ZrY5Sb6 (C2/m, No. 12) by GGA-PBEsol → lowest zone-center optical phonon frequency (negative if imaginary) 63.01 cm^-1
Al4Co5W (P4/mmm, No. 123) by GGA-PBEsol → lowest zone-center optical phonon frequency (negative if imaginary) 86.82 cm^-1
Al2HfSc4 (R-3m, No. 166) by PET-OMAD-S (machine-learned potential) → lowest zone-center optical phonon frequency (negative if imaginary) 99.73 cm^-1
Sc4FeRh3 (I4/mmm) by r²SCAN → lowest zone-center optical phonon frequency (negative if imaginary) 144.5 cm^-1